Simulation summary

gaseous NbI5, the monomer of Nb2I10, from the crystal with space group P-1, 1 formula unit per primitive cell / rev-vdW-DF2 / dipole moment: 0.02 D / lowest harmonic wavenumber: 20 cm-1
gaseous IrHCp(OH)(CO) / ωB97X-D3(BJ) / dipole moment: 3.99 D
gaseous PdF4, name: palladium tetrafluoride / ωB97M-V without VV10//ωB97X-D3(BJ) / dipole moment: 0.01 D
gaseous MnCl3, name: manganese trichloride / ωB97M-V without VV10//ωB97X-D3(BJ) / dipole moment: 0.60 D